DFT results

VTaO₅ (P2₁/c), neutral vacancy on the vanadium sublattice (v_V), 4e (0.35, 0.24, 0.91), V-rich environment by r2SCAN -> E_form 12.56 eV
MnSrSbF (P4/nmm), (110) face, top layer a half layer of MnF, then SrSb, from the bulk band edges by HSE06 -> conduction band minimum below the vacuum level 2.58 eV
Al₂GeS (I-42d), (001) face, top layer a half layer of Al, then GeS by r2SCAN -> E − E_VBM of occupied surface states 0.27 eV, empty surface state depth below EC 0.31 eV, scalar surface stress ½ Tr f (positive if tensile) -0.3 N/m
Y0.5Bi0.5F3 (Pnma), random alloy by r2SCAN -> mean nearest-neighbor Y–F bond distance 2.34 angstrom, mean nearest-neighbor Bi–F bond distance 2.40 angstrom
Mn₂SiO₃(OH)₂·H₂O (Pca2₁) by r²SCAN+U+rVV10 -> rigid-layer exfoliation energy 72.8 meV/Å^2, bulk layer spacing d 7.18 angstrom, shortest interlayer contact distance d_min 1.56 angstrom
monoclinic HfO₂ (P2₁/c), complex formed by a substitutional Ba impurity at the Hf site and a substitutional N impurity at the O site (BaHf–NO) by HSE06 (remark: the host may rearrange around Ba_Hf–N_O(+3); the host may rearrange around Ba_Hf(0); the host may rearrange around N_O(+3)) -> association energy (positive if bound) for (Ba_Hf-N_O)••• from Ba_Hf× + N_O••• 3.14 eV
IrRhHf₂As₂ (Pm), substitutional N impurity at the As site (NAs), Wyckoff site 1b, x = 0.12, y = 0.5, z = 0.88 by r²SCAN with HSE06 band edges -> zero-phonon line for electron capture in charge state 0 0.35 eV, reorganization energy for electron capture by the q = 0 defect 0.61 eV, mean phonon energy Eph for capture of an electron by the 0 charge state 3 meV, lower-bound estimate of the Huang–Rhys parameter S for electron trapping in charge state 0 174.4, configuration-coordinate crossing-point barrier for electron capture by the 0 charge state 0.03 eV
Cr₀.₂₅Ta₀.₇₅B₂ (P6/mmm), randomly mixed alloy by r2SCAN -> mean nearest-neighbor Cr–B bond distance 2.40 angstrom, mean nearest-neighbor Ta–B bond distance 2.42 angstrom
Zn₃Cu₆As₄S₁₂ (R3), substitutional N impurity at the S site (NS), Wyckoff site 9b, x = 0.11, y = 0.36, z = 0.74, growth conditions minimizing the defect formation energy by r²SCAN with HSE06 band edges -> formation energy at the VBM for charge state 0 2.92 eV, formation energy at the VBM for charge state -1 2.99 eV
ZnSe₂O₅ (Pbcn), native O interstitial (Oᵢ), μi fixed by the host's decomposition phases by r²SCAN with HSE06 band edges (remark: further charges may be stable) -> midgap formation energy 2.34 eV
Ca2AlO3Br (P4/nmm) by r²SCAN+rVV10 -> enthalpy of formation -3.14 eV per atom
Cu₂Y (Imma), (001) face, top layer Y, then 2 Cu by r2SCAN -> work function Φ 2.84 eV